At the Meep, on r2SCAN with the gap of HSE06 level, orthorhombic ordered In0.5Al0.5N [Pmc21] shows an efficiency of a flat lens's zone at 633 nm of 47.8 %.
According to Meep, on r2SCAN+rVV10 with the gap of HSE06, trigonal Rb2Tl4O7 [P-31m] has an efficiency of a flat lens's zone at 633 nm of 22.7 %.
According to Meep, on r2SCAN with the gap of HSE06, corundum-type Mg4Ta2O9 has an efficiency of a flat lens's zone at 633 nm of 21.1 %.
According to Meep, on r2SCAN with the gap of HSE06, trigonal BiInTeO6 [P312] has an efficiency of a flat lens's zone at 633 nm of 36.8 %.
According to Meep, on r2SCAN with the gap of HSE06, trigonal Ca4Bi2O9 [P-3c1] has an efficiency of a flat lens's zone at 633 nm of 28.5 %.
At the Meep, on r2SCAN+rVV10 with the gap of HSE06 level, orthorhombic CdAlSbS [Pmn21] shows an efficiency of a flat lens's zone at 633 nm of 61.8 %.
At the Meep, on r2SCAN+rVV10 with the gap of HSE06 level, tetragonal CuMg2GaSe4 [I-42m] shows an efficiency of a flat lens's zone at 633 nm of 62.9 %.
At the Meep, on r2SCAN+rVV10 with the gap of HSE06 level, BiInTa2O8 [P-1] shows an efficiency of a flat lens's zone at 633 nm of 43.7 %.
At the Meep, on r2SCAN with the gap of HSE06 level, BaSr3Ti4O12 [P4/mmm] shows an efficiency of a flat lens's zone at 633 nm of 46 %.
According to Meep, on r2SCAN+rVV10 with the gap of HSE06, tetragonal ordered Mg0.5Cd0.5Se [P-4m2] has an efficiency of a flat lens's zone at 633 nm of 50.7 %.
At the Meep, on r2SCAN+rVV10 with the gap of HSE06 level, AgTaWO6 [Ima2] shows an efficiency of a flat lens's zone at 633 nm of 33.9 %.
At the Meep, on r2SCAN+rVV10 with the gap of HSE06 level, monoclinic Cs4Re6S13 [C2/c] shows an efficiency of a flat lens's zone at 633 nm of 80.2 %.
At the Meep, on r2SCAN with the gap of HSE06 level, hexagonal BaTiO3 [P63/mmc] shows an efficiency of a flat lens's zone at 633 nm of 43.7 %.
According to Meep, on r2SCAN+rVV10 with the gap of HSE06, Ag2CdGeTe2Se2 [C2] has an efficiency of a flat lens's zone at 633 nm of 11.6 %.
According to Meep, on r2SCAN with the gap of HSE06, tetragonal SrPbTi2O6 [P4/mmm] has an efficiency of a flat lens's zone at 633 nm of 60.5 %.
At the Meep, on r2SCAN with the gap of G0W0 from r2SCAN level, orthorhombic La2Ti2O7 [Cmc21] (gap: G0W0, wavelength: 633, pitch: 285, height: 316) shows an efficiency of a flat lens's zone at 633 nm of 36.9 %.